DFT results

MgScTiCSn (space group #47), +1.5% uniaxial strain along [010]
functional: PBEsol
remark: without LO-TO splitting
highest phonon wavenumber at q = 0 (without LO–TO splitting): 571 cm⁻¹

Heusler ZrNi2In
functional: HSE06
remark: without LO-TO splitting
highest phonon wavenumber at q = 0 (without LO–TO splitting): 197 cm⁻¹

CuCdAlS3 (space group #8), -2% biaxial strain in the (001) plane
functional: PBEsol
remark: without LO-TO splitting
highest phonon wavenumber at q = 0 (without LO–TO splitting): 468 cm⁻¹

ordered MgS0.2Se0.8 (space group #139), -0.75% biaxial strain in the (001) plane
functional: r2SCAN
remark: without LO-TO splitting
highest phonon wavenumber at q = 0 (without LO–TO splitting): 320 cm⁻¹

Na3TeF (space group #221), +1.2% uniaxial strain along [111]
functional: r2SCAN+D4
remark: without LO-TO splitting
highest phonon wavenumber at q = 0 (without LO–TO splitting): 244 cm⁻¹

K3ZnF6 (space group #2), +1.5% biaxial strain in the (001) plane
functional: PET-MAD-S 1.6 (machine-learned potential)
remark: without LO-TO splitting
highest phonon wavenumber at q = 0 (without LO–TO splitting): 483 cm⁻¹

lithium iodate (LiIO3) (space group #31)
functional: PBEsol
remark: without LO-TO splitting
highest phonon wavenumber at q = 0 (without LO–TO splitting): 815 cm⁻¹
measured: LiIO3 (P63): highest zone-centre phonon 848 cm⁻¹ (single crystal, E1 polar mode, Raman)

anti-CdI2-type Ti2O (space group P-3m1), +4.5% shear strain between [11-20] and [1-100]
functional: LDA
remark: without LO-TO splitting
highest phonon wavenumber at q = 0 (without LO–TO splitting): 545 cm⁻¹

Sc2RuPd (space group #123), on the lattice of Sc2RuNi
functional: PBEsol
remark: doubtful: differences from other cells or methods may come from unequal k-meshes, smearings or other settings; without LO-TO splitting
highest phonon wavenumber at q = 0 (without LO–TO splitting): 353 cm⁻¹

Mn2Co3Ga (space group #65)
functional: PBEsol
remark: without LO-TO splitting
highest phonon wavenumber at q = 0 (without LO–TO splitting): 298 cm⁻¹

Cs3RbLi2P2 (space group #6)
functional: r2SCAN
remark: without LO-TO splitting
highest phonon wavenumber at q = 0 (without LO–TO splitting): 507 cm⁻¹

C49 hafnium disilicide, +1.5% biaxial strain in the (010) plane, other dimensions held
functional: r2SCAN
remark: without LO-TO splitting
highest phonon wavenumber at q = 0 (without LO–TO splitting): 431 cm⁻¹

MgAg2SnTe4 (space group #82)
functional: LDA
remark: without LO-TO splitting
highest phonon wavenumber at q = 0 (without LO–TO splitting): 260 cm⁻¹

strontium metatantalate (SrTa2O6) (space group #12)
functional: PBEsol
remark: without LO-TO splitting
highest phonon wavenumber at q = 0 (without LO–TO splitting): 843 cm⁻¹

Sc2Se (space group #129)
functional: HSE06
remark: without LO-TO splitting
highest phonon wavenumber at q = 0 (without LO–TO splitting): 248 cm⁻¹

BaMgO2 (space group #129)
functional: PBEsol
remark: without LO-TO splitting
highest phonon wavenumber at q = 0 (without LO–TO splitting): 548 cm⁻¹

NaFeO3 (space group #167), on the lattice of NaRuO3
functional: PBEsol
remark: without LO-TO splitting
highest phonon wavenumber at q = 0 (without LO–TO splitting): 533 cm⁻¹

Sb3GaSe2S2Te2 (space group Cm)
functional: PET-OMat-S+D3(BJ) (machine-learned potential)
remark: without LO-TO splitting
highest phonon wavenumber at q = 0 (without LO–TO splitting): 262 cm⁻¹

NaAuF4 (space group I4/mcm)
functional: PBEsol
remark: without LO-TO splitting
highest phonon wavenumber at q = 0 (without LO–TO splitting): 572 cm⁻¹

BaSrAg4Ge2Si2 (space group Amm2), +1.5% biaxial strain in the (001) plane
functional: SevenNet-l3i5 (machine-learned potential)
remark: without LO-TO splitting
highest phonon wavenumber at q = 0 (without LO–TO splitting): 320 cm⁻¹

Sn3NO4F3 (space group R3), at 2.5 GPa
functional: PET-OMAD-S (machine-learned potential)
remark: without LO-TO splitting
highest phonon wavenumber at q = 0 (without LO–TO splitting): 1319 cm⁻¹

Zr4RuCu (space group #65), -0.5% biaxial strain in the (100) plane
functional: PET-OMAD-S (machine-learned potential)
remark: without LO-TO splitting
highest phonon wavenumber at q = 0 (without LO–TO splitting): 222 cm⁻¹

ditantalum silicide (Ta2Si) (space group #140)
functional: HSE06
remark: without LO-TO splitting
highest phonon wavenumber at q = 0 (without LO–TO splitting): 440 cm⁻¹

AgSnF6 (space group #2), +1.5% biaxial strain in the (001) plane
functional: r2SCAN
remark: without LO-TO splitting
highest phonon wavenumber at q = 0 (without LO–TO splitting): 598 cm⁻¹

LaRh2Si2N (space group #139), +4.5% biaxial strain in the (100) plane, other dimensions held
functional: HISS
remark: without LO-TO splitting
highest phonon wavenumber at q = 0 (without LO–TO splitting): 797 cm⁻¹

MgCdZn2Se2S2 (space group #5)
functional: HSE06
remark: without LO-TO splitting
highest phonon wavenumber at q = 0 (without LO–TO splitting): 350 cm⁻¹

ScInF4 (space group #15)
functional: PBEsol
remark: without LO-TO splitting
highest phonon wavenumber at q = 0 (without LO–TO splitting): 563 cm⁻¹

V2Co3Ni (space group #65)
functional: PET-OMat-S (machine-learned potential)
remark: without LO-TO splitting
highest phonon wavenumber at q = 0 (without LO–TO splitting): 304 cm⁻¹

ordered NbW0.5Mo0.5 (space group #99)
functional: PBEsol
remark: without LO-TO splitting
highest phonon wavenumber at q = 0 (without LO–TO splitting): 257 cm⁻¹

Cd2ZnS2Te (space group P3m1)
functional: r2SCAN
remark: without LO-TO splitting
highest phonon wavenumber at q = 0 (without LO–TO splitting): 297 cm⁻¹

tetraarsenic triselenide (As4Se3) (space group #166), at 1.5 GPa
functional: rVV10
remark: without LO-TO splitting
highest phonon wavenumber at q = 0 (without LO–TO splitting): 256 cm⁻¹

HfTeSe (space group #12)
functional: optB88-vdW
remark: without LO-TO splitting
highest phonon wavenumber at q = 0 (without LO–TO splitting): 201 cm⁻¹